We ran LDA on La3Sc (space group P63/mmc) and found that its D(E) averaged from about 0.2 eV below to about 0.2 eV above EF is 1.445 states/eV per atom.
When YNi2B2C (space group I4/mmm) is calculated with PBEsol, the D(E) averaged from about 0.2 eV below to about 0.2 eV above EF is 0.468 states/eV per atom.
When the (10-10) face of hexagonal ScAgGe (space group P-62m, No. 189) (15.7 Å film) is calculated with PBEsol, the D(E) averaged from about 0.2 eV below to about 0.2 eV above EF is 0.418 states/eV per atom.
We ran r2SCAN on the (001) surface of CoNiAl2 (space group P21) (13.7 Å film) and found that its D(E) averaged from about 0.2 eV below to about 0.2 eV above EF is 0.630 states/eV per atom.
When HfTiSi2 (space group Pmc21) is calculated with LDA, the D(E) averaged from about 0.2 eV below to about 0.2 eV above EF is 0.275 states/eV per atom.
When a thin film exposing the (001) face of chromium monoboride (about 7 Å thick, with W for the outermost Cr) is calculated with LDA (remark: doubtful), the D(E) averaged from about 0.2 eV below to about 0.2 eV above EF is 0.807 states/eV per atom.
We ran PBEsol on a (10-10) film of Ag3In (about 8 Å thick, with Au for the outermost In) (remark: doubtful) and found that its D(E) averaged from about 0.2 eV below to about 0.2 eV above EF is 0.321 states/eV per atom.
We ran optB88-vdW on a thin film exposing the (100) face of NaGa₄ (about 8 Å thick) (remark: doubtful) and found that its D(E) averaged from about 0.2 eV below to about 0.2 eV above EF is 0.429 states/eV per atom.
When the (010) surface of HfW2TiO8 (space group Cmmm) (6.9 Å film) is calculated with r2SCAN, the D(E) averaged from about 0.2 eV below to about 0.2 eV above EF is 0.491 states/eV per atom.
We ran PBEsol on the (110) face of orthorhombic FeNiB (space group Fmmm, No. 69) (5.3 Å film) and found that its D(E) averaged from about 0.2 eV below to about 0.2 eV above EF is 0.766 states/eV per atom, its spin polarization around the Fermi energy is -36.46 % and its largest single-site spin moment (m_max) is 2.770 μ_B.
When the (110) face of cubic Heusler Mn₃Ge (8.0 Å film) is calculated with PBE (remark: doubtful), the D(E) averaged from about 0.2 eV below to about 0.2 eV above EF is 0.971 states/eV per atom, the spin polarization around the Fermi energy is 11.31 % and the largest single-site spin moment (m_max) is 2.238 μ_B.
We ran rVV10 on the (100) surface of HfSi2 (space group Fddd) (6.3 Å film) and found that its D(E) averaged from about 0.2 eV below to about 0.2 eV above EF is 0.571 states/eV per atom.
When CrB-type calcium monosilicide is calculated with PBE, the D(E) averaged from about 0.2 eV below to about 0.2 eV above EF is 0.450 states/eV per atom.
When monoclinic RuCoNi (space group P2₁/m, No. 11) is calculated with vdW-DF, the D(E) averaged from about 0.2 eV below to about 0.2 eV above EF is 1.462 states/eV per atom, the spin polarization around the Fermi energy is -15.75 % and the largest single-site spin moment (m_max) is 0.996 μ_B.
When the (110) face of orthorhombic RuNi₂Si₆ (space group Immm, No. 71) (6.3 Å film) is calculated with RPBE, the D(E) averaged from about 0.2 eV below to about 0.2 eV above EF is 0.336 states/eV per atom.
When rhombohedral Si₄C (space group R3m, No. 160) is calculated with PBEsol, the D(E) averaged from about 0.2 eV below to about 0.2 eV above EF is 0.144 states/eV per atom.
When a thin film exposing the (010) face of TaWSi₄ (about 8 Å thick ({001} on the underlying tetragonal axes), with Ge for the outermost Si) is calculated with PBEsol (remark: doubtful), the D(E) averaged from about 0.2 eV below to about 0.2 eV above EF is 0.441 states/eV per atom.
When trigonal TaMoN₂ (space group P-3m1, No. 164) is calculated with PBE+rVV10L, the D(E) averaged from about 0.2 eV below to about 0.2 eV above EF is 0.401 states/eV per atom and the ⟨vF⟩ is 6.029 10⁵ m/s.
We ran PBEsol on the (001) face of B1 aluminum arsenide (7.9 Å film) and found that its D(E) averaged from about 0.2 eV below to about 0.2 eV above EF is 0.536 states/eV per atom.
When tetragonal MnFePtCo (space group P4mm, No. 99) is calculated with r2SCAN, the D(E) averaged from about 0.2 eV below to about 0.2 eV above EF is 0.447 states/eV per atom, the ⟨vF⟩ is 4.044 10⁵ m/s, the spin polarization around the Fermi energy is -41.58 % and the largest single-site spin moment (m_max) is 3.846 μ_B.
We ran PBE on the (11-20) face of rhombohedral InBAsBi (space group R3m, No. 160) (6.2 Å film) (remark: doubtful) and found that its D(E) averaged from about 0.2 eV below to about 0.2 eV above EF is 0.298 states/eV per atom.
We ran PBE+D2 on the (010) face of triclinic MgAl₄ (space group P-1, No. 2) (18.8 Å film) and found that its D(E) averaged from about 0.2 eV below to about 0.2 eV above EF is 0.404 states/eV per atom.
When tetragonal Nb₂Cr₂CN (space group P4mm, No. 99) is calculated with RPBE, the D(E) averaged from about 0.2 eV below to about 0.2 eV above EF is 0.400 states/eV per atom.
We ran PBE on the (11-20) surface of AgSbTe2 (space group R-3m) (6.4 Å film) and found that its D(E) averaged from about 0.2 eV below to about 0.2 eV above EF is 0.437 states/eV per atom.
We ran PBEsol on a thin film exposing the (110) face of nickel monoaluminide (about 14 Å thick) and found that its D(E) averaged from about 0.2 eV below to about 0.2 eV above EF is 0.512 states/eV per atom.
When orthorhombic TiVSi₄ (space group Amm2, No. 38) is calculated with LDA, the D(E) averaged from about 0.2 eV below to about 0.2 eV above EF is 0.495 states/eV per atom.
We ran r2SCAN on the (11-20) face of rhombohedral RuNiGe₄ (space group R-3m, No. 166) (6.1 Å film) and found that its D(E) averaged from about 0.2 eV below to about 0.2 eV above EF is 0.491 states/eV per atom.
When TaVC2 (space group R-3m) is calculated with BLYP, the D(E) averaged from about 0.2 eV below to about 0.2 eV above EF is 0.422 states/eV per atom and the ⟨vF⟩ is 4.772 10⁵ m/s.
We ran PBEsol on the (110) face of monoclinic Ga₂NAs (space group C2/m, No. 12) (10.2 Å film) and found that its D(E) averaged from about 0.2 eV below to about 0.2 eV above EF is 0.384 states/eV per atom.
We ran r2SCAN on the (010) surface of Ti4CN3 (space group C2/m) (7.5 Å film) (remark: doubtful) and found that its D(E) averaged from about 0.2 eV below to about 0.2 eV above EF is 0.386 states/eV per atom.
We ran RPBE on rhombohedral Li₂AuAlAs₂ (space group R3m, No. 160) and found that its D(E) averaged from about 0.2 eV below to about 0.2 eV above EF is 0.092 states/eV per atom.
We ran PBE on orthorhombic TiTaSi₄ (space group Amm2, No. 38) and found that its D(E) averaged from about 0.2 eV below to about 0.2 eV above EF is 0.434 states/eV per atom.